First-principles data

r²SCAN+rVV10 predicts that a neutral Mg atom on Al's site in bare (112̄0) face of AlN (simulation cell of area 1.07 nm²) (remark: this method missed its lab check) has a segregation energy to the outermost atomic layer referenced to the fifth, negative if favourable of -1.28 eV, a segregation energy from the fifth atomic layer to the second atomic layer (negative if favourable) of -0.30 eV and a segregation energy from the fifth atomic layer to the fourth atomic layer (negative if favourable) of -0.13 eV.